Simulation summary

rev-vdW-DF2//r2SCAN+rVV10 run on clean CaO(100), reaction Ca* + SiCl4(g) → [1 Si in Ca's place, with 2 Cl adsorbed]* + CaCl2(g) at a top Ca atom (originally bonded to 5 O), A = 1.37 nm² per surface cell (remark: not checked against measurements) finished: reaction energy of the conversion = -2.37 eV
ωB97M-V//ωB97X-D3(BJ) run on gaseous RhH2Cl, name: chlorodihydridorhodium (remark: a species has a lower, rearranged form) finished: 2S+1 (ground state) = 1
CCSD(T)//ωB97X-D3(BJ) run on reaction of NbCl5 with SiH2Cl2 to form Nb(SiHCl2)Cl4 and HCl in the gas phase (remark: not checked against measurements; its basis overbinds saddles with such heavy atoms, so the barrier is probably too low) finished: activation enthalpy at 298 K relative to the separated reactants on the singlet surface = 125.6 kJ/mol
transition-state theory on r2SCAN+rVV10 with PBEsol's prefactor run on a single Ru adatom on one layer of pseudomorphic Ru on Rh(111) (remark: not checked against measurements; the program warned about an electronic state; functionals disagree on its spin; the slab's magnetism may be an artefact; the added element's arrangement is assumed) finished: single-path hopping rate in the most favourable direction at 25 °C = 330000 s⁻¹, single-path hopping rate in the most favourable direction at 100 °C = 8.3e+06 s⁻¹, single-path hopping rate in the most favourable direction at 250 °C = 3.3e+08 s⁻¹, single-path hopping rate in the most favourable direction at 400 °C = 2.6e+09 s⁻¹